DFT results

At the GGA-PBE level, rhombohedral Hg2SSe [No. 166] shows a lowest optical phonon frequency at Γ (imaginary shown as negative) of -109.7 1/cm.
According to GGA-PBEsol, rhombohedral CuAlTi2O6 [No. 146] (+2.4% biaxial (0001) strain at constant perpendicular cell length) has a lowest optical phonon frequency at Γ (imaginary shown as negative) of 60.08 1/cm.
At the PET-OMAD-S (machine-learned potential) level, an ultrathin sheet of Sn2SSe (εxx = +2.4%, other strain components zero, x ∥ shortest lattice vector) shows a lowest optical phonon frequency at Γ (imaginary shown as negative) of -77.14 1/cm.
According to GGA-PBE, CdGeTi2O6 [R3] (on the lattice of MgGeTi2O6) has a lowest optical phonon frequency at Γ (imaginary shown as negative) of 117.8 1/cm.
According to GGA-PBEsol, trigonal B3AlN4 [No. 156] has a lowest optical phonon frequency at Γ (imaginary shown as negative) of 196.8 1/cm, a relative permittivity εr (electronic contribution, averaged over directions) of 4.895, a zero-frequency electronic refractive index (directional average) of 2.212 and a refractive index difference ne − no of 0.050.
According to PBE+D3(BJ), tetragonal GeF4 [No. 139] has a lowest optical phonon frequency at Γ (imaginary shown as negative) of 119.9 1/cm, a relative permittivity εr (electronic contribution, averaged over directions) of 2.311, a zero-frequency electronic refractive index (directional average) of 1.520 and a refractive index difference ne − no of -0.035.
At the GFN1-xTB (tight binding) level, tetragonal GeSi5 [No. 119] (biaxially strained by -0.5% in the (110) plane) shows a lowest optical phonon frequency at Γ (imaginary shown as negative) of 95.19 1/cm.
According to r²SCAN, an ultrathin sheet of CdF2 (uniaxial strain εxx = +1.6%, x ∥ shortest lattice vector) has a lowest optical phonon frequency at Γ (imaginary shown as negative) of 253.5 1/cm.
At the PET-OMAD-S (machine-learned potential) level, trigonal ScAlN2 [No. 164] (biaxially strained by +1.5% in the (0001) plane) shows a lowest optical phonon frequency at Γ (imaginary shown as negative) of 119.9 1/cm.
At the PET-OMAD-S (machine-learned potential) level, trigonal Ga2Al3BP6 [No. 156] shows a lowest optical phonon frequency at Γ (imaginary shown as negative) of 52.23 1/cm.
According to MACE-MPA-0 (machine-learned potential), MgAgSb [F-43m] (+2.4% biaxial strain in the (001) plane, other dimensions held) has a lowest optical phonon frequency at Γ (imaginary shown as negative) of 96.01 1/cm.
At the GGA-PBE level, trigonal PbGe2S3 [No. 164] shows a lowest optical phonon frequency at Γ (imaginary shown as negative) of -102.5 1/cm.
At the MACE-MPA-0 (machine-learned potential) level, a sheet of WMoS4 shows a lowest optical phonon frequency at Γ (imaginary shown as negative) of 128.1 1/cm.
At the GGA-PBEsol level, trigonal ScAl3N4 [No. 156] (external pressure of 8 GPa) shows a lowest optical phonon frequency at Γ (imaginary shown as negative) of 116.5 1/cm, a relative permittivity εr (electronic contribution, averaged over directions) of 5.292, a zero-frequency electronic refractive index (directional average) of 2.300 and a refractive index difference ne − no of -0.009.
According to MACE-MPA-0 (machine-learned potential), orthorhombic FePtB [No. 46] has a lowest optical phonon frequency at Γ (imaginary shown as negative) of -110.6 1/cm.
According to SevenNet-l3i5 (machine-learned potential), trigonal B3NPAs [No. 156] has a lowest optical phonon frequency at Γ (imaginary shown as negative) of -377.9 1/cm.
At the GGA-PBE level, CuInSe2 [P-4m2] shows a lowest optical phonon frequency at Γ (imaginary shown as negative) of 51.73 1/cm.
At the MACE-MPA-0 (machine-learned potential) level, tetragonal Sb2Ba2CuO6 [No. 139] shows a lowest optical phonon frequency at Γ (imaginary shown as negative) of -317.6 1/cm.
According to MACE-MPA-0 (machine-learned potential), hexagonal Ir4SiGe [No. 187] has a lowest optical phonon frequency at Γ (imaginary shown as negative) of -143.9 1/cm.
According to PET-OMAD-S (machine-learned potential), tetragonal Sr2ScTaO6 [No. 123] has a lowest optical phonon frequency at Γ (imaginary shown as negative) of 34.09 1/cm.
At the GGA-PBEsol level, rhombohedral Ag2Sb [No. 166] shows a lowest optical phonon frequency at Γ (imaginary shown as negative) of 50.01 1/cm.
According to GGA-PBEsol, Fe3Si [Pm-3m] (on the lattice of Fe3Ge) has a lowest optical phonon frequency at Γ (imaginary shown as negative) of 196.4 1/cm.
According to PET-OMAD-S+D3(BJ) (machine-learned potential), hexagonal WMoS2Se2 [No. 187] (biaxially strained by +1.5% in the (0001) plane) has a lowest optical phonon frequency at Γ (imaginary shown as negative) of 34.72 1/cm.
According to GGA-PBE, orthorhombic GaBAsSb [No. 25] has a lowest optical phonon frequency at Γ (imaginary shown as negative) of 69.68 1/cm.